First-principles data

| Formula | System | Theory | Remark | Result |
|---|---|---|---|---|
| Sc-substituted polar orthorhombic Hf0.5Zr0.5O2 with Sc on 6.25% of cation sites and 1.56% of the O sites vacant to compensate it | (001) layer biaxially strained by -3%, one Hf15Zr15Sc2O63 quasirandom cell, no configurational averaging | LDA | not checked against measurements | calculated energy gap (counting any defect levels) 3.42 eV |
| ZnO (wurtzite, P6_3mc) | (0001) film, -1% biaxial strain, homogeneous polarization switching via the h-BN-like structure | HSE06 on r²SCAN+rVV10 geometries | - | calculated energy gap (at the transition state) 2.86 eV |
| wurtzite AlN with 50% Er on the cation sublattice | zero stress, single Al24Er24N48 SQS, lowest-energy unconstrained switching path found, 48 f.u. reversed | HSE06 on r²SCAN+rVV10 geometries | 4f levels left out | calculated energy gap (at the transition state) 3.16 eV |
| anatase TiO2:Er,H (1 Er replacing Ti, 1 interstitial H, 8-formula-unit cell) | space group Cm, lowest-energy configuration sampled, fully relaxed at zero pressure | DD-PBE0 on r²SCAN+rVV10 geometries | not checked against measurements; 4f levels left out | calculated energy gap 3.72 eV |
| layered hexagonal (held flat) GaN with Zn on 4.17% of the cation sites and Zr on 4.17% of the cation sites | stress-free, one quasi-random Ga44Zn2Zr2N48 cell | HSE06 on r²SCAN+rVV10 geometries | this method missed its lab check | calculated energy gap (counting any defect levels) 2.65 eV |
| Fe-substituted polar orthorhombic HfO2 with Fe on 12.5% of cation sites and 3.12% of the O sites vacant to compensate it | stress-free, Hf28Fe4O62 SQS supercell, one configuration | r²SCAN+rVV10 | not checked against measurements | calculated energy gap (counting any defect levels) 1.58 eV |
| nonpolar orthorhombic Pbcn polymorph of HfO2 | in-plane lattice fixed to the polar phase's (001) plane at -2% biaxial strain, most stable orientation of this phase | HSE06 on r²SCAN+rVV10 geometries | not checked against measurements | calculated energy gap 6.64 eV |
| antipolar orthorhombic (Pbca) Hf0.5Zr0.5O2 with La on 6.25% of the cation sites and Ta on 6.25% of the cation sites | stress-free, one quasi-random Hf14Zr14La2Ta2O64 cell | LDA | not checked against measurements | calculated energy gap (counting any defect levels) 3.54 eV |
| a 6-layer stack of MoSe2 in AbA BcB AbA BcB AbA BcB stacking | sites lettered from the bottom, anions in capitals | HSE06 on r²SCAN+rVV10 geometries | not checked against measurements | calculated energy gap 1.49 eV |
| Ce-doped t-ZrO2 (P42/nmc, 6.25% Ce on cation sites) | epitaxially strained to the (111) plane of the polar phase at +2% biaxial strain, in its own lowest-energy orientation, single Zr30Ce2O64 SQS | r²SCAN+rVV10 | not checked against measurements; the tetragonal cell is distorted, and is tetragonal only on average | calculated energy gap (counting any defect levels) 2.51 eV |
| Ca/Si co-substituted wurtzite AlN with cation-site fractions of 8.33% Ca and 8.33% Si | (0001) film under -3% biaxial strain, one quasirandom Al40Ca4Si4N48 supercell, lowest of the unconstrained polarization-reversal paths found, 48 f.u. reversed | HSE06 on r²SCAN+rVV10 geometries | - | calculated energy gap (at the transition state) 4.32 eV |
| P21/c monoclinic phase of ZrO2 with Zn dopants at 9.38% of cation sites and charge-neutralizing O vacancies at 4.69% of sites | stress-free, Zr29Zn3O61 SQS supercell, one configuration | HSE06 | not checked against measurements | calculated energy gap (counting any defect levels) 5.11 eV |
| Al/Ta co-substituted rutile TiO2 (1 Al and 1 Ta per 8 f.u., each replacing one Ti) | most stable candidate in the search, -2% biaxially strained (110) layer with monoclinic Cm symmetry | PBEsol | not checked against measurements; for one orientation of the dopants | calculated energy gap 2.03 eV |
| dual cation-doped m-HfO2 (P21/c) with La on 6.25% and Sc on 6.25% of cation sites and charge-compensating vacancies on 3.12% of O sites | stress-free, Hf28La2Sc2O62 SQS supercell, one configuration | HSE06 | not checked against measurements | calculated energy gap (counting any defect levels) 5.58 eV |
| C-alloyed polar Pca2₁ HfO2 with C on 3.12% of cation sites | stress-free boundary conditions, one quasirandom Hf31CO64 simulation cell, whole-cell polarization switching that swaps polar and spacer layers | HSE06 on r²SCAN+rVV10 geometries | - | calculated energy gap (at the transition state) 5.85 eV |
| vacancy-compensated Hf-doped rocksalt AlN (Hf on 18.8% and vacancies on 6.25% of all cation sites) | stress-free, Al36Hf9N48 SQS supercell, one configuration | HSE06 on r²SCAN+rVV10 geometries | this method missed its lab check | calculated energy gap (counting any defect levels) 3.00 eV |
| zincblende Al0.67Sc0.33N with 6.25% Si and 2.08% charge-compensating vacancies on the cation sublattice | stress-free, Al28Sc16Si3N48 SQS supercell, one configuration | HSE06 on r²SCAN+rVV10 geometries | this method missed its lab check | calculated energy gap (counting any defect levels) 2.93 eV |
| monoclinic (P21/c) ZrO2 with Cd on 9.38% of the cation sites and compensating vacancies on 4.69% of the O sites | stress-free, one quasi-random Zr29Cd3O61 cell | HSE06 | not checked against measurements | calculated energy gap (counting any defect levels) 4.69 eV |
| polar orthorhombic (Pca21) Hf0.5Zr0.5O2 with Ba on 3.12% of the cation sites and compensating vacancies on 1.56% of the O sites | stress-free, one quasi-random Zr16Hf15BaO63 cell, uniform polarization reversal with the polar and spacer layers swapping roles | HSE06 on r²SCAN+rVV10 geometries | - | calculated energy gap (at the transition state) 5.45 eV |
| polar orthorhombic Hf0.5Zr0.5O2 whose cation sites are 6.25% Ga and 6.25% Sc, with 3.12% of the O sites vacant to compensate | zero stress, single Hf14Zr14Ga2Sc2O62 SQS, lowest-energy unconstrained switching path found, 32 f.u. reversed | HSE06 on r²SCAN+rVV10 geometries | a more distorted form of the stress-free polar phase is lower | calculated energy gap (at the transition state) 4.94 eV |
| beryllium-doped cubic rocksalt Al0.75Sc0.25N (12.5% of cation sites) with a compensating nitrogen deficiency of 4.17% of the N sites | stress-free, Al30Sc12Be6N46 SQS supercell, one configuration | HSE06 on r²SCAN+rVV10 geometries | this method missed its lab check | calculated energy gap (counting any defect levels) 2.83 eV |
| antipolar orthorhombic (Pbca) HfO2 with Si on 12.5% of the cation sites, with the dopants clustered on neighbouring sites | stress-free, Hf28Si4O64 cell | HSE06 on r²SCAN+rVV10 geometries | not checked against measurements | calculated energy gap (counting any defect levels) 5.47 eV |
| N-doped Pca2₁ HfO2 with N substituting on 3.12% of the anion sublattice and compensating O vacancies on 1.56% of O sites | zero stress, Hf32O61N2 supercell, homogeneous switching with the polar and spacer layers exchanging roles | HSE06 on r²SCAN+rVV10 geometries | another path to the same state is lower | calculated energy gap (at the transition state) 4.26 eV |
| zinc blende Ga0.75Sc0.25N doped with 4.17% In on the cation sites | stress-free, Ga34Sc12In2N48 SQS supercell, one configuration | HSE06 on r²SCAN+rVV10 geometries | this method missed its lab check | calculated energy gap (counting any defect levels) 3.45 eV |
| (11-20) 180° domain wall in R3c LiTaO3 | 180° Y wall under -3% basal-plane biaxial strain | r²SCAN+rVV10 | not checked against measurements | calculated energy gap (of a single domain, on the supercell's k-mesh) 4.46 eV; calculated energy gap (with the walls, on the supercell's k-mesh) 4.09 eV; ΔEv (relative to single domain) 0.05 eV; conduction band edge energy referenced to the single-domain conduction band edge -0.32 eV |
| polar orthorhombic (Pca21) Hf0.5Zr0.5O2 with Ge on 6.25% of the cation sites | clamped to the polar phase's (001) plane at 0% biaxial strain, in its own lowest orientation, one quasi-random Hf15Zr15Ge2O64 cell | r²SCAN+rVV10 | not checked against measurements | calculated energy gap (counting any defect levels) 4.40 eV |
| vacancy-compensated Be-doped wurtzite Al0.67Sc0.33N (Be on 18.8% of cation sites, vacancies on 6.25% of N sites) | stress-free, Al23Sc16Be9N45 SQS supercell, one configuration | HSE06 on r²SCAN+rVV10 geometries | this method missed its lab check | calculated energy gap (counting any defect levels) 3.02 eV |
| Mg/Ti co-substituted wurtzite AlN with cation-site fractions of 8.33% Mg and 8.33% Ti | (0001) film under 0% biaxial strain, one quasirandom Al40Mg4Ti4N48 supercell, lowest of the unconstrained polarization-reversal paths found, 48 f.u. reversed | HSE06 on r²SCAN+rVV10 geometries | - | calculated energy gap (at the transition state) 3.22 eV |
| SnS-type GeSe monolayer | biaxially strained by +1%, initialized in a polar state and then relaxed | PBEsol with spin-orbit coupling | not checked against measurements | calculated energy gap 0.97 eV |
| (Mg, Ti) co-doped layered hexagonal Al0.67Sc0.33N with 2.08% Mg and 2.08% Ti on the cation sites, layers held flat | stress-free, Al30Sc16TiMgN48 SQS supercell, one configuration | HSE06 on r²SCAN+rVV10 geometries | this method missed its lab check | calculated energy gap (counting any defect levels) 2.68 eV |
| wurtzite Al0.67Sc0.33N with 16.7% B on the cation sublattice | (0001) layer biaxially strained by -1%, one Al24Sc16B8N48 quasirandom cell, no configurational averaging | HSE06 on r²SCAN+rVV10 geometries | this method missed its lab check | calculated energy gap (counting any defect levels) 3.38 eV |
| Ti-site co-substituted SrTiO3 perovskite (1 Mg + 2 Nb, 4-f.u. cell) | space group P1, fully optimized lattice, most stable atomic arrangement found | DD-PBE0 on r²SCAN+rVV10 geometries | not checked against measurements | calculated energy gap 3.59 eV |